DFT results

NaSbSn (P6₃mc) | r²SCAN | E_form: -0.32 eV/atom